DFT results

Crystal & System & Functional & Remark & ¹⁷O QCC (C_Q) [MHz] & Asymmetry η$_Q$ of the quadrupole coupling tensor \\
\hline
underdense amorphous InGaZnO$_4$ of density 5.53 g/cm³ & O atom (bonded to 1 In, 1 Ga and 1 Zn; 2.71 Å from the defect) at an O vacancy (charge 0; the missing O was bonded to 1 In, 2 Ga and 1 Zn; nearest metals Zn at 1.5 Å, Ga at 1.7 Å, Ga at 2.3 Å, In at 2.4 Å and Ga at 3.7 Å) & r2SCAN & such values missed their lab check; a learned potential made the glass & 4.23 & 0.71 \\